| compound | system | theory | remark | mean Bader net atomic charge on lanthanum [e] | mean Bader net atomic charge on hafnium [e] | mean Bader net atomic charge on oxygen [e] |
|---|---|---|---|---|---|---|
| polar orthorhombic (Pca21) HfO2 with La on 12.5% of the cation sites and compensating vacancies on 3.12% of the O sites | (001) film at +2% biaxial strain, one quasi-random Hf28La4O62 cell | r2SCAN+rVV10 | the polar phase is strongly distorted | 2.16 | 2.72 | -1.37 |